First-principles data

At the PBEsol level, S at the asymmetric 35.4° grain boundary (1 -4 1)/(-11 -4 5) (Σ27) in L12 Al3Sc (energetically lowest configuration sampled, 1.88 solute atoms per square nanometre) (remark: not checked against measurements; the solute changed the boundary's structure; a lower structure may exist) shows a mean E$_{seg}$ per solute atom (vs. most stable site in bulk Al$_{3}$Sc, negative = bound) of -3.60 eV.